Computed values

calcium magnesium silicide (CaMgSi) in Pnma, (001) facet, 12.4 Å thin film by PET-OMat-S (machine-learned potential) → surface energy σ 0.82 J/m^2
NbMoCN in R3m, oxygen incorporated on the nitrogen sublattice, 25% O doping by GGA-PBE → unit cell dimension a 3.136 Å, c 15.54 Å, average of the 6 shortest interatomic distances from the doping site 2.368 Å, change in average atomic volume 1.512 %
ordered In0.4Ga0.2Al0.4Sb in Cm, neutral indium antisite on the aluminum site (site 1 of 2), pure-element reservoirs, 30-atom supercell by GGA-PBE (remark: doubtful) → formation energy E_f 0.05 eV
ZrNb3(010) surface in Cmmm, 4.8 Å thin film by MACE-MPA-0 (machine-learned potential) → surface energy σ 1.74 J/m^2
NaLaHfZrO6 in Cm by GGA-PBEsol → calculated density 6.616 g/cc, mean NN distance 2.132 Å, unit cell dimension a 9.854 Å, b-axis lattice constant 5.766 Å, c 5.716 Å, lattice parameter β (conventional cell) 125.4 deg
HfMoN2 in P-6m2, (11-20) surface, 7.4 Å film by PET-OMat-S (machine-learned potential) → surface energy σ 1.06 J/m^2
NaMnF4 in P21/c, (001) surface, 5.6 Å film by GGA-PBE → largest atomic spin magnetic moment 3.590 μB
W3GeSi5(010) surface in Fmm2, 20.7 Å thin film by SevenNet-l3i5 (machine-learned potential) → surface energy σ 1.68 J/m^2
ordered Al0.5Ga0.5Se0.5S0.5, freestanding sheet by GGA-PBE → mixing enthalpy ΔH_mix with respect to Al2SeS and Ga2SeS in the same 2D structure -17.39 meV atom⁻¹
Bi2Sb4Se3Te6 in C2/m by PET-OMat-S+D3(BJ) (machine-learned potential) → Hill shear modulus 15.82 GPa, E_VRH 40.03 GPa, ν (Hill average) 0.265
ordered Ta0.5Nb0.5WS4, freestanding sheet by GGA-PBE (remark: doubtful: it includes the strain energy of another functional's geometry) → mixing enthalpy ΔH_mix with respect to NbWS4 and TaWS4 in the same 2D structure -0.346 meV atom⁻¹
YInN2(001) surface in I41/amd, 7.0 Å thin film by WC (remark: doubtful: the k-points may have missed a band edge, or a crossing of bands) → work function 3.74 eV
Hf, (10-10) film, about 11 Å thick by r2SCAN+rVV10 → work function 3.97 eV
LiAuSn in P63/mmc by PBE+D3 → DOS within ~0.4 eV of EF 0.283 states/eV per atom
lanthanum yttrium oxide (LaYO3) in P3m1 by HSE06@PBE → calculated direct band gap 6.332 eV
Ta5NbC6 in P2/m by TPSS → DOS within ~0.4 eV of EF 0.312 states/eV per atom